Computed values

When La2LuScO6 in P-6m2 is calculated with HISS, the calculated minimum direct band gap is 5.770 eV.